DFT results

With DFT-PBEsol, we obtain for CeC3O6H3 [R3m] (ε_biax = +2% in the (0001) plane) a strain normal to the (0001) plane of -1.715 %.

Calculations on a 2D sheet of hafnium disulfide with DFT-PBE yield an ionization energy of 6.42 eV.

Calculations on zinc-blende iron mononitride ((001) in-plane biaxial strain of +2.4%, no out-of-plane cell relaxation) with DFT-PBE yield a lowest optical phonon at the zone centre (negative if imaginary) of 575.4 cm⁻¹.

As measured, unstrained BaTiO3 (P4mm) has a band gap of 3.25 eV. With DFT (LDA), we obtain for orthorhombic BTO (keeping the PbTiO3 lattice) a calculated band gap of 1.84 eV.